DFT results

K2Ni2TeO6 in C2/m was studied in r2SCAN+U, where its hole mass (along b) equals 5.5 m_e and its hole mass (at 5° from a) equals 22 m_e.
Within r²SCAN, Ga₃Rh₂Sr in Cmcm, no. 63 is found to have a mean Bader basin volume (Sr) of 19.4 Å³, a mean Bader basin volume (Rh) of 20.6 Å³ and a mean Bader basin volume (Ga) of 17.1 Å³.
Within r²SCAN, Al₂La₂Ca in Cmmm, no. 65 is found to have an electrons per atom (filled shells, La 5d) of 2.3, a band centre from the Fermi level (filled shells, La 5d) of -1.06 eV, an electrons per atom (filled shells, La 4f) of 0.1, a band centre from the Fermi level (filled shells, La 4f) of -0.81 eV, an electrons per atom (filled shells, Al 3p) of 2.3 and a band centre from the Fermi level (filled shells, Al 3p) of -1.43 eV.
VCrO₃ in P-1, no. 2 was studied in r2SCAN+U, where its volume equals 9.9 Å³ per atom.